r²SCAN ΔSCF on r²SCAN+rVV10 geometries predicts that a Cl atom (bonded to Ta of the surface) of adsorbed atomic Cl on clean cubic TaN(100) in a distorted geometry (coverage 0.65 per nm²) (remark: its lab check passed, but had no case like this; the thin slab distorts; the surface is metastable, as it has a lower form; the slab is probably too thin, so it may be 0.4 eV off) has a core-level Cl 2p3/2 binding energy (from the Fermi level, calibrated to one measured line) of 198.49 eV.
r²SCAN ΔSCF on r²SCAN+rVV10 geometries gives a Cl atom (bonded to Hf; accepting an H bond from N; one of 2 alike) of intact adsorbed HfCl4 on GaN(10-10) with one NH2 adsorbed at each top-layer Ga site and one H at each top-layer N site (coverage 1.01 per nm²) (remark: its lab check passed, but had no case like this) a core-level Cl 2p3/2 binding energy (from the vacuum level of the adsorbate-free surface, calibrated to one measured line) of 202.73 eV.
HSE06 ΔSCF on r²SCAN+rVV10 geometries gives a Cl atom (bonded to H, and to Al of the surface; donating an H bond to F) of intact adsorbed HCl on AlN(0001), with three F for every four top Al atoms (coverage 1.00 per nm²) (remark: its lab check passed, but had no case like this; the slab has an unscreened polarization field; the slab's own field lowers the top's lines by roughly 0.55 eV against the substrate's; at best metastable, as a reacted form is lower; a bond of the surface opens) a core-level Cl 2p3/2 binding energy (from the vacuum level of the adsorbate-free surface, calibrated to one measured line) of 206.71 eV.
r²SCAN ΔSCF on r²SCAN+rVV10 geometries predicts that a Cl atom (bonded to Ta; Cl-Ta 2.31 Å) of intact adsorbed TaCl5 on clean (001)-oriented monoclinic HfO2 surface (coverage 0.95 per nm²) (remark: its lab check passed, but had no case like this; the surface is metastable, as it has a lower form; at best metastable, as a reacted form is lower) has a core-level Cl 2p3/2 binding energy (from the vacuum level of the adsorbate-free surface, calibrated to one measured line) of 204.50 eV.
r²SCAN ΔSCF on r²SCAN+rVV10 geometries gives a Cl atom (in Cl5Si2; bonded to Si, and to Cu of the surface; Cl-Si 2.09 Å, Cl-surface Cu 2.60 Å) of reacted Si2Cl6 (split into Cl5Si2 (on Cu) and Cl (on Cu)) on uncovered (100) face of copper (coverage 0.99 per nm²) (remark: its lab check passed, but had no case like this; other products may be lower) a core-level Cl 2p3/2 binding energy (from the Fermi level, calibrated to one measured line) of 199.93 eV.
r²SCAN ΔSCF on r²SCAN+rVV10 geometries predicts that a Cl atom (in ClMoO2; bonded to Mo) of the adsorbed product of the step MoO2Cl2 → MoO2Cl* + Cl* on uncovered (111) face of nickel (coverage 1.20 per nm²) (remark: its lab check passed, but had no case like this; the product may have lower forms) has a core-level Cl 2p3/2 binding energy (from the Fermi level, calibrated to one measured line) of 198.47 eV.
r²SCAN ΔSCF on r²SCAN+rVV10 geometries gives a surface Cl atom (bonded to Ge, and to Al of the adsorbate; 0.1 Å above the adsorbate-free surface's top heavy atom) beside reacted AlMe3 (split into C2H6AlCl (with Cl from the slab, on Cl) and CH3 (on Si)) on Si0.5Ge0.5(100)-(2×1), with one Cl on each dimer atom (coverage 0.82 per nm²) (remark: its lab check passed, but had no case like this; one random arrangement of the alloy; other products may be lower) a core-level Cl 2p3/2 binding energy (from the vacuum level of the adsorbate-free surface, calibrated to one measured line) of 204.93 eV.
PBEsol ΔSCF on r²SCAN+rVV10 geometries predicts that a Cl atom (in Cl3Hf; bonded to Hf) of reacted HfCl4 (split into Cl3Hf (on Ga and O) and Cl (on Ga)) on bare (010) face of beta-Ga2O3 (coverage 0.73 per nm²) (remark: its lab check passed, but had no case like this; the surface is metastable, as it has a lower form; other products may be lower) has a core-level Cl 2p3/2 binding energy (from the vacuum level of the adsorbate-free surface, calibrated to one measured line) of 203.79 eV.
r²SCAN ΔSCF on r²SCAN+rVV10 geometries predicts that a Cl atom (bonded to Ta; Cl-Ta 2.30 Å; one of 4 alike) of intact adsorbed TaCl5 on β-Si3N4(0001) with 6.0 F and 6.0 NH per nm² (coverage 0.67 per nm²) (remark: its lab check passed, but had no case like this) has a core-level Cl 2p3/2 binding energy (from the vacuum level of the adsorbate-free surface, calibrated to one measured line) of 204.58 eV.
PBEsol ΔSCF on r²SCAN+rVV10 geometries gives a Cl atom (bonded to Hf, and to Ta of the surface; one of 2 alike) of intact adsorbed HfCl4 on uncovered (110) face of tantalum (coverage 0.81 per nm²) (remark: its lab check passed, but had no case like this; partly dissociated, with a bond stretched by over 18%) a core-level Cl 2p3/2 binding energy (from the Fermi level, calibrated to one measured line) of 199.36 eV.
r²SCAN ΔSCF on r²SCAN+rVV10 geometries gives a Cl atom (bonded to 3 W of the surface) of reacted MoO2Cl2 (split into ClMoO2 (on W) and Cl (on W)) on W(110)-(2×1)-O (θ = 1/2, 3-fold hollow sites) (coverage 0.88 per nm²) (remark: its lab check passed, but had no case like this; other products may be lower) a core-level Cl 2p3/2 binding energy (from the Fermi level, calibrated to one measured line) of 199.16 eV.
PBEsol ΔSCF on r²SCAN+rVV10 geometries predicts that a surface Cl atom (bonded to Cl and Ti; 0.2 Å above the adsorbate-free surface's top heavy atom) beside reacted F2 (split into 2 × F (on Ti)) on chlorinated rutile TiO2(110), with 2.6 terminal Cl and 2.6 bridging Cl per nm² (coverage 0.87 per nm²) (remark: its lab check passed, but had no case like this; other products may be lower; less sure, as electrons probably drifted into a level that the hole pulls down) has a core-level Cl 2p3/2 binding energy (from the vacuum level of the adsorbate-free surface, calibrated to one measured line) of 205.45 eV.
r²SCAN ΔSCF on r²SCAN+rVV10 geometries gives a Cl atom (in ClF, which has no bond to the surface; bonded to F; accepting 2 H bonds from N) of reacted ClF3 (split into ClF2 (on Ti) and F (on Ti)) on (111)-oriented TiN with one NH on every N site of the next growth layer (coverage 1.08 per nm²) (remark: its lab check passed, but had no case like this; an idealized termination; other products may be lower; a charge-transfer final state, so the main line may lie higher) a core-level Cl 2p3/2 binding energy (from the Fermi level, calibrated to one measured line) of 198.94 eV.
HSE06 ΔSCF on r²SCAN+rVV10 geometries predicts that a Cl atom (in Cl3Zr; bonded to Zr; one of 2 alike) of reacted ZrCl4 (split into Cl3Zr (on Al and O) and Cl (on Al)) on pristine am-Al2O3 surface (coverage 0.90 per nm²) (remark: its lab check passed, but had no case like this; one small patch, and a learned potential made the glass; other products may be lower) has a core-level Cl 2p3/2 binding energy (from the vacuum level of the adsorbate-free surface, calibrated to one measured line) of 204.95 eV.
HSE06 ΔSCF on r²SCAN+rVV10 geometries gives a Cl atom (bonded to Hf) of intact adsorbed HfCl4 on clean hexagonal La2O3(0001) (coverage 0.83 per nm²) (remark: its lab check passed, but had no case like this; a little less sure, as it converged slowly) a core-level Cl 2p3/2 binding energy (from the vacuum level of the adsorbate-free surface, calibrated to one measured line) of 203.37 eV.
r²SCAN ΔSCF on r²SCAN+rVV10 geometries gives a Cl atom (bonded to Ga; accepting 2 H bonds from O) of intact adsorbed GaMe2Cl on α-cristobalite SiO2(101) surface with 4.9 single silanol groups per nm² (coverage 0.61 per nm²) (remark: its lab check passed, but had no case like this) a core-level Cl 2p3/2 binding energy (from the vacuum level of the adsorbate-free surface, calibrated to one measured line) of 204.29 eV.
HSE06 ΔSCF on r²SCAN+rVV10 geometries predicts that a Cl atom (bonded to Hf, and to C of the surface) of intact adsorbed HfCl4 on (2×1)-reconstructed bare diamond(100) surface with unbuckled dimers (coverage 0.99 per nm²) (remark: its lab check passed, but had no case like this; a lower magnetic state wasn't used) has a core-level Cl 2p3/2 binding energy (from the vacuum level of the adsorbate-free surface, calibrated to one measured line) of 205.86 eV.